Calculated properties

When Cd6S7Se2TeZn4 (Pm) is calculated with PBEsol, the enthalpy of mixing ΔH_mix from the R3m end members Cd3Zn2SeTe4 and Cd3Zn2SeS4 is 26.25 meV atom⁻¹.